Calculated properties

formula; space group; case; method; remark; work function φ [eV]; experiment
PbGe(110); F-43m; t_film = 11.4 Å; DFT-LDA; -; 4.43; -
rock-salt InN; Fm-3m; (001) surface, 9.4 Å film; PW91; -; 4.34; -
Sb2SeTe2; -; As substitutional on Se in a sheet, in-plane biaxial strain ε = +1.2%, substitution fraction 1/7; DFT (PBE); -; 5.02; -
Sn8AuPd(010); C222; t_film = 17.4 Å; DFT (PBEsol); -; 4.06; -
hexagonal close-packed Li(0001); -; t_film = 10.0 Å; DFT-LDA; -; 3.45; Li (phase not stated): work function 2.9 eV (polycrystal, not well substantiated, field emission)
β-Sn3N4(0001); P63/m; t_film = 8.7 Å; DFT (PBEsol); -; 5.78; -
IrCoGe2; P21; (100) surface, 14.2 Å film; DFT (PBE); -; 4.61; -
Al2NiRu(110); P4/mmm; t_film = 4.2 Å; DFT-LDA; -; 5.04; -
NiPdCoMn(110); Pmm2; t_film = 8.5 Å; DFT (PBEsol); -; 4.85; -
SbVS4; P2/m; 2D slab, 2 layers thick; SCAN; doubtful; 5.78; -
delta-SnAu(10-10); P63/mmc; t_film = 15.3 Å; DFT (PBE); -; 4.15; -
VWS2Se2; -; sheet; DFT (PBEsol); doubtful; 5.77; -